Simulation summary

chalcopyrite MgP₂Sn | r²SCAN | r2SCAN-BTE κ_l ∥ a at 300 K: 18.48 W/m-K | lattice thermal conductivity along the b axis at 300 K (BTE, r2SCAN): 18.48 W/m-K | lattice thermal conductivity κ_L in the c direction at 300 K from the phonon BTE with the r2SCAN functional: 21.53 W/m-K | phonon mean free path at 50% cumulative lattice thermal conductivity at 300 K (BTE, r2SCAN): 256.3 nm | average LTC at 300 K excluding isotope scattering, from r2SCAN Boltzmann transport calculations: 20.68 W/m-K | r2SCAN BTE 4ph share of heat-carrying phonon scattering at T = 300 K: 7.6 %